1. LiAg₁₅Ga₁₆Se₂₄S₈ in P1, (011̄) surface plane: r²SCAN surface energy per unit area 0.53 J/m^2